LDA run on TiS2, sheet (remark: without LO-TO splitting) finished: highest Γ-point phonon frequency = 389 cm-1
Stillinger-Weber (force field) run on ordered Cd0.5Zn0.5Te in R3m (remark: without LO-TO splitting) finished: highest Γ-point phonon frequency = 265 cm-1